DFT results

Calculations on hexagonal Ag2InGaO4 (P-6m2, hexagonal) with MS0 yield a direction-averaged hole mass mh (harmonic mean) of 1.122 m0. With optPBE-vdW, we obtain for HfZrS3Se (Cm) a direction-averaged hole mass mh (harmonic mean) of 0.339 m0. With HLE16, we obtain for AuGaSe2O8 (C2/m) (remark: doubtful) a direction-averaged hole mass mh (harmonic mean) of 5.624 m0. Calculations on SrCaNCl (R3m) with DFT (PBEsol) (remark: doubtful) yield a direction-averaged hole mass mh (harmonic mean) of 2.437 m0.